DFT results

a freestanding Hf₀.₅Zr₀.₅O₂ membrane with (110) faces and 6 cation layers, derived from the tetragonal P42/nmc polymorph (indexed with a = 3.6 Å, b = 3.6 Å, c = 5.2 Å, alternating Hf/Zr layers, coverage of 2 HCl per 26 Å² surface cell on each side) was studied in HSE06 on r2SCAN+rVV10 geometries (remark: not checked against measurements; the bare film is only metastable; it may have no barrier to the lower form; sensitive to the arrangement of H; only metastable), where its change in ionization potential relative to the bare film (from the bulk VBM, averaged over both surfaces) equals 0.73 eV.